Simulation summary

Compound & Functional & Remark & r$_{max}$(C–H), adsorbate-internal bonds [Å] & Carbon–carbon bond length in the adsorbate [Å] \\
\hline
C2H6 adsorbed on Hf/N-terminated HfN(100) & rev-vdW-DF2 & the program warned about an electronic state & 1.11 & 1.53 \\